Simulation summary

formula, system, theory, remark, peak cross-section of the O K-edge absorption (1st of 3 peaks) [Mb], peak cross-section of the O K-edge absorption (2nd of 3 peaks) [Mb], peak cross-section of the O K-edge absorption (3rd of 3 peaks) [Mb]
"a-InGaZnO₄ (low density, 5.53 g/cc)", "O atom (neighbours Ga at 1.94 Å (which has 5 O), In at 2.08 Å (4 O), In at 2.19 Å (6 O); 3.5 Å from the defect) at an O vacancy (charge 0; the missing O was bonded to 2 In and 2 Ga; nearest metals Ga at 1.7 Å, In at 1.8 Å, In at 2.4 Å, Ga at 2.5 Å and In at 3.3 Å), broadened by 1 eV, energy scale aligned to the experimental peak of ZnO", r²SCAN with a full core hole, not checked against measurements; a learned potential made the glass, 1.05, 0.63, 0.48